Calculated properties

* Au3Ni [P4/mmm]: PBEsol+DMFT highest long-lived on-site d-electron moment in the paramagnetic (PM) phase 0.370 μB, largest equal-time local magnetic moment of any d shell 1.002 μB, quasiparticle mass enhancement 1.998
* Sn2HfSiO8 [C2/m]: DD-r²SCANH calculated band gap E_g 5.49 eV